DFT results

Li2Sb(CO3)(PO4) (P2_1/m, No. 11), 121Sb nuclear gamma resonance (NGR) spectrum by DFT (r2SCAN) → isomer shift against InSb (Sb) -5.62 mm/s, quadrupole coupling (Sb) 12.38 mm/s, field gradient Vzz (Sb) -28.2 ×10²¹ V/m², field gradient's asymmetry (Sb) 0.17
Sn2OBrF (Cmme, No. 67) by DFT (r2SCAN) → volume 20.5 Å³/atom
K2SbCl3F2 (P212121) by DFT (r2SCAN) → electron density of states mass 5.0 m_e, effective density of conduction states at 300 K 2.8e+20 per cm³, distance to the next conduction band 0.00 eV, hole mass 3.4 m_e, hole density of states mass 5.4 m_e, effective density of valence states at 300 K 3.2e+20 per cm³
K2NaAlBi2 intermetallic (Ibam, No. 72) by r2SCAN + SOC → valence spin splitting 0.00 meV, valence spin splitting coefficient α 0.00 eV Å, conduction spin splitting 0.00 meV, conduction spin splitting coefficient α 0.00 eV Å
Fe4Pd15Cu intermetallic (P4/mmm, No. 123) by DFT (r2SCAN) → magnetisation 0.75 T, spin polarisation at Fermi level -54 %
RbTaSiS5 (P-1, No. 2) by r2SCAN+rVV10 → electron density of states mass 1.4 m_e, effective density of conduction states at 300 K 4e+19 per cm³, distance to the next conduction band 0.85 eV, hole mass 1.4 m_e, hole density of states mass 2.8 m_e, effective density of valence states at 300 K 1.2e+20 per cm³
NbMnSi (P4/nmm) by DFT (r2SCAN) → nearest neighbours (Mn–Si) 2.41 Å, nearest neighbours (Nb–Si) 2.63 Å
MgPd3Au2 intermetallic (Cmmm, No. 65) by DFT (r2SCAN) → unscreened plasma energy of free electrons 5.46 eV, least unscreened plasma energy over polarisations 5.21 eV, plasmonic quality −ε1/ε2 at 633 nm 0.41, sunlight absorbed by an opaque piece 36 %, daylight through a 10 nm film 29 %, width of hyperbolic range 0.00 eV
Rh9Ir2Pd intermetallic (P4/mmm, No. 123) by DFT (r2SCAN) → states at the Fermi level 1.16 per eV per atom
RaB12H12 (P31c) by DFT (r2SCAN) → hole mass (in the ab plane) 17 m_e, hole mass (along c) 12 m_e
NiTiSnS3 (nickel titanium tin sulfide) (P2_1/m, No. 11) by DFT (r2SCAN) → elastic constant (C44) 33.1 GPa, elastic constant (C55) 22.3 GPa, elastic constant (C66) 21.5 GPa, elastic constant (C15) 5.3 GPa, elastic constant (C25) 2.1 GPa, elastic constant (C35) 30.1 GPa
ScZrCoRu intermetallic (F-43m, No. 216) by DFT (r2SCAN) → volume 16.4 Å³/atom
Mn6CoPt intermetallic (P4/mmm, No. 123) by DFT (r2SCAN) → calculated band gap 0.00 eV
NbMnAs2 (niobium manganese arsenide) (Pnma, No. 62) by DFT (r2SCAN) → quadrupole coupling size (Mn) 10.8 MHz, highest NQR line (Mn) 3.21 MHz
LaAuZn3 intermetallic (Cmcm, No. 63) by DFT (r2SCAN) → bulk modulus 85 GPa
CsHgGa2I8 (P-3) by hybrid DFT (HSE06) → calculated least direct gap 0.72 eV, calculated band gap with spin-orbit coupling 0.51 eV